Simulation summary

Calculations on interstitial Rh in amorphous In2O3 (+3 charge state, Fermi level at the middle of the gap, averaged over supercells using the most stable site in each) with PBEsol on r²SCAN geometries (remark: not checked against measurements; a learned potential made the glass; charge or spin leaves the guest in some cells; this method may prefer other sites) yield a solution energy relative to bulk Rh of -2.00 eV and a solution energy relative to an isolated Rh atom of -8.67 eV. Calculations on Sn on Ga's site near the interface of amorphous Al2O3 on β-Ga2O3(-201) (β-Ga2O3, 2.3 Å from interface 1) with HISS (remark: one site in one model; shallow levels aren't counted) yield a stable charge across the gap of β-Ga2O3 of 1 e. With r²SCAN on r²SCAN+rVV10 geometries, we obtain for a surface N atom (bonded to 3 Si, and to Ta of the adsorbate; level with the adsorbate-free surface's top heavy atom) beside intact adsorbed Ta(NtBu)(NEt2)3 on bare (0001) β-Si3N4 (0.67 nm⁻² coverage) (remark: the surface is metastable, as it has a lower form) a ground-state Bader charge of N of -2.27 e and a final-state partial charge on N from Bader analysis, including the charge of the core hole of -1.74 e. With r²SCAN+rVV10, we obtain for the reaction B(CH3)3(g) → B(CH3)2* + CH3* (dissociative adsorption) at two neighbouring top atoms (bare C and bare C) on otherwise H-terminated diamond (111) surface (0.88 nm² slab cell) (remark: a structure isn't fully relaxed; its electronic state is in doubt) a zero-point energy correction to the transition-state energy relative to the separated reactants of 0.07 eV, a zero-point energy correction to the adsorption energy before reaction of 0.07 eV and a change in zero-point energy from the separated reactants to the product of 0.22 eV. With DFT (r2SCAN), we obtain for one Cl atom replacing one O atom in amorphous In-Ga-Zn oxide (In:Ga:Zn atomic ratio 1:3:2) (charge +1, as a chloride ion, with Cl bonded to Ga at 2.27 Å, In at 2.60 Å, In at 2.87 Å) (remark: a learned potential made the glass) a highest harmonic vibrational frequency of the defect atoms (host fixed) of 336 cm⁻¹ and a q_Bader of that Cl of -0.62 e. Calculations on a surface Ta atom (bonded to 5 O, and to Cl of the adsorbate; 1.9 Å below the adsorbate-free surface's top heavy atom) beside intact adsorbed HfCl4 on a-Ta2O5 functionalized with OH at 4.7 groups/nm² (0.79 nm⁻² coverage) with r²SCAN ΔSCF on r²SCAN+rVV10 geometries (remark: its lab check passed, but had no case like this; one small patch, and a learned potential made the glass; the surface is metastable, as it has a lower form; its calibration, in a metal, may not carry over; less sure for a transition metal in a compound) yield a binding energy Eb of the tantalum 4f7/2 level with respect to the vacuum level of the surface without adsorbates (calibrated to one measured line) of 31.05 eV. With DFT (r2SCAN), we obtain for interfacial P in the Ir(111)/N-TaN(0001) coincidence interface (N-terminated TaN, WC structure type) (most open Ir site substituted (one solute per 1.02 nm²), 16:13 commensurate cells, misorientation 13.9°, TaN strains 2.7% and 2.7%) (remark: not checked against measurements; an idealized interface, with no sites tried inside the TaN) an E_seg vs. substitutional solute in bulk Ir (E_seg < 0: segregation favored) of -2.48 eV. Calculations on an antimony substitutional on lanthanum (Sb_La) in A-type La2O3 (total magnetic moment 0 μB for q = +2 and 1 μB for q = +1, metastable configuration at q = +1) with DD-r²SCAN (remark: one charge is never the lowest (negative U)) yield a generalised configuration coordinate offset ΔQ between the +2 and +1 charge states of 7.48 amu^½ Å and a maximum displacement of any atom between the q = +2 and q = +1 geometries of 0.83 angstrom. Calculations on the aluminum-hafnium pair (Al_Zr–Hf_Zr) in monoclinic ZrO2 (charge -1, atom: Al with 6 O at 1.86 to 2.13 Å, part of the defect) with PBEsol ΔSCF on r²SCAN geometries (remark: such values missed their lab check, which had only other elements) yield an Al 2p binding energy minus that of aluminum substituting for zirconium in charge state -1 of 0.01 eV. With rev-vdW-DF2, we obtain for an ordered monolayer of the carboxylic acid C19H38O2 (R-COOH → RCOO* + H*, R = octadecyl, H* on a surface anion) on pristine (10-10) face of AlN (3.24 molecules/nm², 1 per cell) (remark: this kind of calculation missed its lab check; such tilts were far too large) a tail tilt angle θ from the surface normal of 53 °. With LAK with a full core hole on r²SCAN geometries, we obtain for an O atom (neighbours Ga at 1.86 Å (which has 4 O), Ga at 1.87 Å (4 O), Ga at 1.92 Å (4 O); 2.07 Å from the defect) at an O vacancy (charge +2; the missing O was bonded to 3 Ga; nearest metals Ga at 2.1 Å, Ga at 2.2 Å, Ga at 3.0 Å, Ga at 3.1 Å and Ga at 3.3 Å) in amorphous Ga2O3 (1 eV broadening, energy scale calibrated to ZnO's measured peak) (remark: not checked against measurements; a learned potential made the glass) an oxygen K-edge photoabsorption cross section at peak 1 of 2 of 1.37 Mb and an O K-edge XANES peak height (absolute cross section, 2nd of 2 peaks) of 0.98 Mb. Calculations on a Ga atom (bonded to 4 O; 2.79 Å from the defect) at an O vacancy with one H 2.5 Å away (charge -1; as H on metal; the missing O was bonded to 2 In and 2 Zn; the metals nearest to the vacant site are In at 1.7 Å, Zn at 1.8 Å, In at 2.1 Å, Zn at 2.3 Å and Ga at 3.4 Å) in InGaZnO4 (amorphous, low density, 5.24 g/cm³) with DFT (r2SCAN) (remark: not checked against measurements; a learned potential made the glass; it may ionize in a larger cell; metals trap two of the electrons, and in HSE06 such forms are almost never as stable as charge +1; without the cell's charged background, about 0.2 eV higher per unit of positive charge; with the core hole its sign may differ) yield an initial-state Ga 1s core-level shift (CLS) from the mean Ga binding energy in the defect-free film of -0.09 eV and an initial-state Ga 1s core-level shift (CLS) from the same atom's binding energy in the pristine structure of -0.15 eV. Calculations on the reaction Ni(tmeda)Cl2(g) + 2 AlH3(N(CH3)3)(g) → Ni(s) + 2 AlCl(g) + 2 N(CH3)3(g) + 2 C2H2(g) + 2 HCN(g) + 8 H2(g) (tmeda: tetramethylethylenediamine) with ωB97M(2) with measured sublimation enthalpies (remark: the same calculation in ωB97M-V missed its lab check) yield a heat of reaction at 298 K (ΔH) of 10.51 eV. With rev-vdW-DF2//r²SCAN+rVV10, we obtain for the removal of one surface atom as GeO(g) on O-modified H:Si0.5Ge0.5(100)-(2×1) (13.1 O adsorbed per nm², initially one H per dimer atom) (lateral cell area of 1.23 nm²) (remark: not checked against measurements; a rebuilt layer, which a real surface needn't reach; an upper bound; one random arrangement of the alloy) a removal energy at the easiest site found, with any ligands taken from the surface of 3.02 eV. Calculations on gaseous Si(CF3)F2 (name: difluoro(trifluoromethyl)silicon) with binary-encounter-Bethe (BEB) theory on Hartree-Fock orbitals with an ωB97M-V threshold (remark: this method missed its lab check) yield a maximum total EI cross section of 8.18 Å². Calculations on the bimolecular oxidative-addition reaction between PtCl2(CO)(g) and H2S(g) producing PtH(SH)Cl2(CO)(g) with ωB97X-D3(BJ) (remark: a species has a lower, rearranged form) yield a sulfur–hydrogen distance across the broken bond in the product of 2.72 angstrom, a residual S···H Mayer bond order in the product after cleavage of that bond of 0.11, a length of the newly formed Pt–S bond in the product of 2.25 angstrom, a Mayer bond order of the new Pt-S bond in the product of 1.00, a length of the newly formed Pt–H bond in the product of 1.51 angstrom and a Mayer bond order of the new Pt-H bond in the product of 0.88. Calculations on an O atom (bonded to 1 Zn at 1.97 Å and 3 Hf at 2.00 to 2.58 Å; 3.6 Å from the defect's centre; 1.6 Å into the amorphous HfO2 from the interface) at an O vacancy (charge +2; 1.1 Å into the amorphous HfO2 from the interface) in a stack of bilayer of a-HfO2 on top of a-InGa3Zn2O8 with PBEsol ΔSCF on HSE06 geometries (remark: atoms' shifts narrowly missed their lab check; one small model of the interface; includes a wider rearrangement of the stack) yield a defect-induced shift in the O 1s binding energy of the same atom of 0.60 eV, an initial-state O 1s binding energy shift relative to the same atom in the defect-free structure of 0.60 eV and a final-state contribution to the O 1s core-level shift relative to the same atom without the defect of 0.00 eV. With ωB97M-V/SMD//B3LYP-D4, we obtain for the transition state in the aqueous oxidation of the Ge-Ge bond of Ge(GeH3)3-GeH3 (a cluster model of germanium) by peracetic acid with HF (3 further explicit waters, etchant at 1 mol/L, its parts already together, one-step oxidation; at this point: 2 Ge-O bonds form, Ge-Ge breaks and O-O breaks) (remark: probably too high, as this functional overestimates saddles with a long O-O bond) a WBI(Ge–Ge_leaving) of 0.74, an IAO partial charge of the central Ge of -0.04 e, an IAO charge on the leaving Ge of 0.38 e and a Ge-O WBO (bond being formed) of 0.18. With DFT (r2SCAN), we obtain for the beryllium-hydrogen pair (Be_Ga–H_i) in zinc blende GaAs (space group F-43m) (charge 0, atom: As with 1 H at 1.53 Å and 3 Ga at 2.46 to 2.47 Å, 1.5 Å from the defect) a ground-state Bader charge of As of -0.22 e and a shift in the QTAIM atomic charge of As from its value in the defect-free crystal of 0.45 e. Calculations on the reaction Cu* + Cl* + CH3COOH(g) → Cu(CH3COO)* + HCl(g) at a top Cu atom (originally bonded to 4 Cl) on CuCl2 surface with (001) orientation (lateral cell area of 1.67 nm²) with r²SCAN+rVV10 (remark: not checked against measurements; a lower magnetic state may exist) yield a reaction energy of the ligand uptake step of 0.50 eV. With DFT (r2SCAN), we obtain for an O atom (bonded to 1 In and 2 Ga; 3.31 Å from the defect) at an O vacancy (charge 0; the missing O was bonded to 3 Ga; nearest metals Ga at 1.5 Å, Ga at 1.7 Å, Ga at 1.9 Å, Ga at 3.6 Å and Ga at 3.6 Å) in amorphous indium gallium oxide with an atomic In:Ga ratio of 1:5 (remark: not checked against measurements; a learned potential made the glass; with the core hole its sign may differ) an initial-state O 1s core-level shift (CLS) from the mean O binding energy in the defect-free film of 0.22 eV and an initial-state O 1s core-level shift (CLS) from the same atom's binding energy in the pristine structure of 0.27 eV. With HSE06 ΔSCF on r²SCAN geometries, we obtain for a random atom in amorphous In-Ga-Zn-O (In:Ga:Zn = 5:1:6) (no defects) (remark: not checked against measurements; a learned potential made the glass) an average Zn 2p binding energy shift of 14 sites with respect to the Zn average in the defect-free film of -0.03 eV, a Zn 2p core-level binding energy shift relative to the Zn average in the defect-free film (minimum over 14 sites) of -0.37 eV, a Zn 2p BE shift vs. the defect-free film's Zn mean (highest of 14 sites) of 0.58 eV, a 1σ width of the Zn 2p core-level shift (CLS) distribution for 14 sites of 0.27 eV, an avg. ΔBE(Zn 2p) (10 sites bonded to 4 O, vs. mean Zn BE of the defect-free film) of 0.02 eV and an avg. ΔBE(Zn 2p) (4 sites bonded to 5 O, vs. mean Zn BE of the defect-free film) of -0.14 eV. Calculations on a near-interface Ge dangling bond with three Ge back-bonds at GeO2/Ge(001) (0.9 Å into the Ge from interface 1, total charge 0, reaction: among the atoms of Ge• + NH3, a step that breaks Ge-Ge and N-H and forms Ge-H and Ge-N) with HISS (remark: one path at one site in one model; an end point may not be fully relaxed; may include a change elsewhere in the stack; not checked against measurements) yield an EIS relative to neutral DB + NH3(g) of -0.22 eV. Calculations on the etch step (*Si)SiH3 + *Si-H → *Si-*Si + SiH4(g) (SiH4 leaving, with a neighbour's H; once the site has reacted with 2 H2) on slab of Si(110) whose top-layer atoms are each capped with one H (periodic slab with a lateral area of 1.25 nm²) with r²SCAN+rVV10 (remark: the saddle covers only part of the step) yield a Si-H distance at the transition state (a bond that the reaction forms) of 1.57 Å, a scissile Si–H bond length in the transition structure of 1.74 angstrom and a scissile Si–Si bond length in the transition-state geometry of 4.47 angstrom.